First-principles data

1. tetragonal ZnLiFrPo2 (#119), (100) slab, 4.6 Å thick film: GGA-PBEsol electron affinity 3.2 eV
2. tetragonal Rb2Cs2OAt2 (#139), (100) slab, 8.5 Å thick film: GGA-PBEsol electron affinity 2.1 eV